Calculated properties

orthorhombic Ti2RuPt5 (space group #55) / r2SCAN meta-GGA (remark: metallic, and in good metals electrons carry most of the heat) / K/μ: 1.90 / longitudinal wave velocity: 5.22 km/s / transverse speed of sound: 2.90 km/s / average elastic wave velocity vm: 3.23 km/s / ΘD: 391 K / minimum lattice thermal conductivity: 1.0 W m⁻¹ K⁻¹
triclinic TiV3Sb2(PO4)6 (space group #1) / r²SCAN+U / K/μ: 1.84 / longitudinal wave velocity: 6.36 km/s / transverse speed of sound: 3.57 km/s / average elastic wave velocity vm: 3.97 km/s / ΘD: 500 K / minimum lattice thermal conductivity: 1.3 W m⁻¹ K⁻¹
tetragonal Ba2LaB18 (space group #123) / r2SCAN meta-GGA / ε″ (interband, 3 eV): 5.5 / ε″ (interband, 5 eV): 7.4
cubic CaMgAgGa (space group #216) / r2SCAN meta-GGA / calculated bandgap: 0.0 eV